{"compound": "ordered Si0.5Sn0.5", "space_group": "Pmm2", "system": "neutral Si vacancy (site 3 of 6), Si-rich case, periodic cell with 24 atoms", "method": "optB86b-vdW", "remark": "doubtful: it includes the strain energy of another functional's geometry", "defect formation energy [eV]": 0.29}
{"compound": "Ti5Te8", "space_group": "C2/m", "system": "neutral Ti interstitial, 26-atom cell", "method": "HSE12s", "density of states within about 0.4 eV of the Fermi level [states/eV per atom]": 0.585}
{"compound": "Co3CuAl2(11-20)", "space_group": "P3m1", "system": "film thickness 3.9 Å", "method": "PBEsol+DMFT", "largest lasting moment of a d shell in the paramagnet [μB]": 1.070, "largest instantaneous moment of a d shell [μB]": 1.653, "mass enhancement of the quasiparticles": 2.810}
{"compound": "BaPdSbO6", "space_group": "P312", "system": "neutral O vacancy, 27 atoms/cell", "method": "HSE03", "density of states within about 0.4 eV of the Fermi level [states/eV per atom]": 0.416}
{"compound": "Nb3MoN4", "space_group": "P-6m2", "method": "PET-OMat-S (machine-learned potential)", "bulk modulus [GPa]": 320}
{"compound": "In7P2As2Sb3", "space_group": "Cm", "system": "C substituting for As (site 2 of 2), 1 in 6", "method": "r2SCAN+SOC", "remark": "doubtful: it includes the strain energy of another functional's geometry", "substitution energy [eV]": 3.46}
{"compound": "Ru4Ir4Ni", "space_group": "I4/mmm", "method": "r2SCAN+rVV10", "volume [Å³ per atom]": 13.4}
{"compound": "MnCoSe2", "space_group": "P-4m2", "system": "two-dimensional crystal, 1 ML", "method": "rVV10+SOC", "remark": "doubtful", "density of states within about 0.2 eV of the Fermi level [states/eV per atom]": 0.904, "largest spin moment on one atom [μB]": 2.483, "largest orbital moment on one atom, in size [μB]": 0.076}
{"compound": "MnFeAs(10-10)", "space_group": "P-62m", "system": "film thickness 10.7 Å", "method": "PBEsol+DMFT", "largest lasting moment of a d shell in the paramagnet [μB]": 3.579, "largest instantaneous moment of a d shell [μB]": 3.716}
{"compound": "Ti6N5", "space_group": "C2/m", "system": "neutral N vacancy (site 2 of 3), 33-atom cell", "method": "GGA-PBEsol", "density of states within about 0.4 eV of the Fermi level [states/eV per atom]": 0.450}
{"compound": "AlSn4", "system": "(001) slab, about 13 Å thick, with indium in place of the outermost tin", "method": "HSE", "work function [eV]": 3.87}
{"compound": "Hf2GaC", "space_group": "R-3m", "method": "GGA-PBEsol", "elastic constant C13 [GPa]": 76.54, "elastic constant C33 [GPa]": 251.0, "elastic constant C44 [GPa]": 94.73, "Poisson's ratio (Hill average)": 0.222, "longitudinal speed of sound in a polycrystal [km/s]": 4.938, "transverse speed of sound in a polycrystal [km/s]": 2.952}
{"compound": "YZrGe", "space_group": "P4/nmm", "system": "(100) surface, 16.5 Å film", "method": "r²SCAN", "mean distance to the nearest neighbour [Å]": 2.919, "distance between the film's outermost nuclei [Å]": 14.70, "shortest distance between two atoms [Å]": 2.792}
{"compound": "Bi2O2BrI", "space_group": "P4mm", "method": "rVV10", "mean electron mass [electron masses]": 0.34}
{"compound": "Sr7Au3", "space_group": "P63mc", "system": "Ba on the Sr site (site 1 of 3), dopant: Ba, 7.14%", "method": "mBEEF", "density of states within about 0.4 eV of the Fermi level [states/eV per atom]": 0.808}
{"compound": "Ni2AuCuSn4", "space_group": "P-3m1", "method": "GGA-PBEsol", "density of states within about 0.4 eV of the Fermi level [states/eV per atom]": 0.442}